{"formula": "Ta8Ir8Al15Pb", "sg": "I4mm", "xc": "DFT-HSE06", "density of states within about 0.4 eV of the Fermi level [states/eV per atom]": 0.220}
{"formula": "B11 TiAg", "sg": "P4/nmm", "case": "Cd substituting for Ti, 1 in 16", "xc": "r2SCAN+SOC", "density of states within about 0.4 eV of the Fermi level [states/eV per atom]": 0.551}
{"formula": "Hf3Ti3C2N4", "sg": "P3m1", "case": "Mo substituting for Hf (site 2 of 3), 1 in 12", "xc": "r2SCAN+SOC", "density of states within about 0.4 eV of the Fermi level [states/eV per atom]": 0.293}
{"formula": "La2Zn7Ga", "sg": "P-4m2", "xc": "DFT-PBEsol", "density of states within about 0.4 eV of the Fermi level [states/eV per atom]": 0.586}
{"formula": "CoNiInSb", "sg": "Pmma", "xc": "HSE03", "density of states within about 0.4 eV of the Fermi level [states/eV per atom]": 0.363, "spin polarisation near the Fermi level [%]": -1.67, "largest spin moment on one atom [μB]": 1.598}
{"formula": "Y2Ir3Ga", "sg": "R-3m", "case": "Zn replacing Ga, 1 out of 4", "xc": "DFT-HSE06", "density of states within about 0.4 eV of the Fermi level [states/eV per atom]": 0.455}
{"formula": "AcCoOsO6", "sg": "P312", "case": "neutral H interstitial, 27-atom cell", "xc": "DFT-HSE06", "density of states within about 0.4 eV of the Fermi level [states/eV per atom]": 0.069, "spin polarisation near the Fermi level [%]": 98.32, "net spin moment of the cell [μB]": 7, "largest spin moment on one atom [μB]": 1.628}
{"formula": "TaTi19Rh12", "sg": "I4/mmm", "xc": "DFT (LDA)", "density of states within about 0.4 eV of the Fermi level [states/eV per atom]": 0.892}
{"formula": "Cu4SnSiSe2Te4", "sg": "Cm", "xc": "DFT-r2SCAN", "density of states within about 0.4 eV of the Fermi level [states/eV per atom]": 0.221, "energy of mixing from Cu2SiSeTe2 and Cu2SnSeTe2 in the Cmc21 structure [meV/atom]": 2.055}
{"formula": "Ca3LaPd4", "sg": "P4/mmm", "case": "Y replacing La, 1 out of 4", "xc": "DFT-r2SCAN", "density of states within about 0.4 eV of the Fermi level [states/eV per atom]": 0.349}
{"formula": "Zr4TiN5", "sg": "I4/m", "case": "neutral Zr vacancy, 30-atom cell", "xc": "DFT-r2SCAN", "density of states within about 0.4 eV of the Fermi level [states/eV per atom]": 0.271}
{"formula": "Sc2PdZn5", "sg": "P2_1/m", "case": "Zr replacing Sc (10-fold site), 1 out of 8", "xc": "DFT-HSE06", "density of states within about 0.4 eV of the Fermi level [states/eV per atom]": 0.364}
{"formula": "Y2MnSi2", "sg": "C2/m", "xc": "DFT-PBEsol", "density of states within about 0.4 eV of the Fermi level [states/eV per atom]": 0.663, "largest spin moment on one atom [μB]": 2.381}
{"formula": "La2YPt4Ga3", "sg": "C222", "case": "neutral Ga on the Pt site (site 3 of 3), 30-site supercell", "xc": "HSEsol", "density of states within about 0.4 eV of the Fermi level [states/eV per atom]": 0.484}
{"formula": "Ta3NbC", "sg": "P-1", "xc": "vdW-DF3-opt2", "density of states within about 0.4 eV of the Fermi level [states/eV per atom]": 0.664}
{"formula": "HfTa2Si2", "sg": "P4/mbm", "case": "neutral Si-on-Hf antisite, 40-atom cell", "xc": "DFT-PBEsol", "density of states within about 0.4 eV of the Fermi level [states/eV per atom]": 0.337}
{"formula": "Pd3Bi2MnO8", "sg": "P-1", "case": "Cd replacing Bi, 1 out of 4", "xc": "DFT-HSE06", "density of states within about 0.4 eV of the Fermi level [states/eV per atom]": 0.032, "spin polarisation near the Fermi level [%]": 11.47, "net spin moment of the cell [μB]": 5, "largest spin moment on one atom [μB]": 2.810}
{"formula": "Ta5Ru6Ni", "sg": "Immm", "xc": "DFT-r2SCAN", "density of states within about 0.4 eV of the Fermi level [states/eV per atom]": 0.624}
{"formula": "Cu2Te", "sg": "C2/m", "case": "neutral Cu vacancy (9-fold site), 24-atom cell", "xc": "HSE06+D3(BJ)", "density of states within about 0.4 eV of the Fermi level [states/eV per atom]": 0.161}
{"formula": "Fe3Ir", "sg": "P4/mmm", "case": "neutral Ir-on-Fe antisite (next to 4 Fe and 4 Ir), 32-atom cell", "xc": "DFT-r2SCAN", "density of states within about 0.4 eV of the Fermi level [states/eV per atom]": 0.497, "spin polarisation near the Fermi level [%]": -24.72, "net spin moment of the cell [μB]": 73.57, "largest spin moment on one atom [μB]": 2.999}
{"formula": "Ti5TaC5", "sg": "P-1", "case": "neutral Ti-site vacancy (site 2 of 3), 33-site supercell", "xc": "r2SCAN+SOC", "density of states within about 0.4 eV of the Fermi level [states/eV per atom]": 0.352}
{"formula": "HfZr5N6", "sg": "P-6m2", "case": "neutral Zr-site vacancy (site 3 of 3), 48-site supercell", "xc": "DFT-PBEsol", "density of states within about 0.4 eV of the Fermi level [states/eV per atom]": 0.260}
{"formula": "Hf4AuZnC2", "sg": "P-6m2", "case": "O replacing C, 1 out of 8", "xc": "v2-sregTM", "density of states within about 0.4 eV of the Fermi level [states/eV per atom]": 0.557}
{"formula": "trigonal Ti2C", "sg": "R-3m", "xc": "r2SCAN+D3(BJ)", "density of states within about 0.4 eV of the Fermi level [states/eV per atom]": 0.640}